At the transition-state theory on r2SCAN+rVV10 (no better than guessing on published processes) level, the initial uptake of HfI4 after the inhibitor trimethoxy(propyl)silane (100 Pa; a full layer wherever it stays) on bare W(110) versus amorphous Si3N4 with 4.3 NH2 and 4.3 NH per nm² (precursor at 10 Pa) (remark: this method missed its lab check on sticking probabilities; first steps on ideal surfaces, not a film's selectivity; one patch of a glass that a learned potential made; the limits are for a further step that takes 1 s or no time; the slab has a lower form; this approach missed its lab check on selectivity) shows a lower limit of the common logarithm of the W(110)-to-Si3N4 uptake-rate ratio at 150 °C of -4.2 and an upper bound of log_10(r_W(110)/r_Si3N4), r = uptake rate, at 150 °C of -0.3.